Crystal  System  Method  Remark  Electronic energy of the triplet relative to the singlet [eV]
gaseous VCl3(NHtBu)⁺  singlet, cation of: (tert-butylamido)trichlorovanadium  PBE0-D3(BJ)//ωB97X-D3(BJ)  the ion is at best metastable  0.62